Computed values

## Pd(111) with adsorbed AlCl3 and no other surface species or termination layer, coverage 0.95 per nm², intact
vdW-DF2 results
shortest bond from adsorbate Al to surface Pd: 2.47 Å